DFT results

We ran rev-vdW-DF2 on r2SCAN+rVV10 geometries on single In atom on freestanding 1H-phase MoSe₂ monolayer with two Se vacancies on opposite faces at nearest sites (remark: the same calculation in r2SCAN+rVV10 missed its lab check; the top is a crossing of two electronic states) and found that its energy relative to the free atom (at the transition state for passing through) is 0.41 eV and its energy relative to an adatom on the pristine sheet (at the transition state for passing through) is 1.48 eV.
We ran r2SCAN with semicore states on an O atom (bonded to 2 In and 1 Ga at 1.85 to 2.12 Å) in amorphous oxide of In and Ga in the atomic ratio 2:1 (quenched sample no. 1, free of defects) (remark: such values missed their lab check; a learned potential made the glass) and found that its quadrupole coupling C_Q of ¹⁷O is 4.98 MHz.
We ran r2SCAN with semicore states on an In atom (bonded to 5 O at 2.11 to 2.22 Å) in amorphous InGaZnO4 of low density (5.24 g/cm³) (defect-free, quenched sample 1) (remark: such values missed their lab check, which had only other elements; a learned potential made the glass) and found that its quadrupole coupling C_Q of ¹¹⁵In is 242 MHz.
When CaCu₄P₂ [P4₂/mnm, No. 136] (r²SCAN geometry) is calculated with HSE06, the ballistic conductance per area (across the (001) plane) is 0.253 ×10¹⁵ S/m², the ballistic conductance per area (across the (100) plane) is 0.159 ×10¹⁵ S/m², the ballistic conductance per area (across the (110) plane) is 0.159 ×10¹⁵ S/m², the ballistic conductance per area (across the (101) plane) is 0.250 ×10¹⁵ S/m² and the ballistic conductance per area (across the (111) plane) is 0.239 ×10¹⁵ S/m².
We ran HISS on Hᵢ in 4H-silicon carbide [P6₃mc, No. 186] (N↑ − N↓ equivalent to 1 μB at q = 0 and 0 μB at q = -1, higher-lying local minimum at q = -1) (remark: one charge is never the lowest (negative U); this method missed its lab check) and found that its transition level above valence band (0/-1) is 1.51 eV and its transition level below conduction band (0/-1) is 2.17 eV.
When the gas-phase protolysis Ru(EtCp)(dmpd) + HCl → Ru(dmpd)Cl + EtCpH (EtCpH: 1-ethylcyclopentadiene, dmpd: 2,4-dimethylpentadienyl) is calculated with transition-state theory with Eckart tunneling on r2SCAN-D4//ωB97X-D3(BJ) (remark: the same calculation in ωB97M-V missed its lab check on rates), the log10 of the rate constant in cm³ molecule⁻¹ s⁻¹ (100 °C, high-pressure limit) is -26.5, the log10 of the rate constant in cm³ molecule⁻¹ s⁻¹ (200 °C, high-pressure limit) is -23.8, the log10 of the rate constant in cm³ molecule⁻¹ s⁻¹ (300 °C, high-pressure limit) is -22.0 and the log10 of the rate constant in cm³ molecule⁻¹ s⁻¹ (400 °C, high-pressure limit) is -20.8.
When dissociation of adsorbed cyclo[CH(CH₃)CH₂CH₂CH₂CH₂] into cyclo[C(CH₃)CH₂CH₂CH₂CH₂]* and H* on Ir(111) is calculated with RPBE//rev-vdW-DF2, the energy of the transition state relative to the gas-phase reactant is 1.55 eV.
We ran ωB97X-D3(BJ) on gaseous IrFCl (name: chlorofluoroiridium) and found that its harmonic wavenumber (mode 1 of 4 in ascending order) is 104 cm-1, its harmonic wavenumber (mode 2 of 4 in ascending order) is 105 cm-1, its harmonic wavenumber (mode 3 of 4 in ascending order) is 434 cm-1 and its harmonic wavenumber (mode 4 of 4 in ascending order) is 660 cm-1.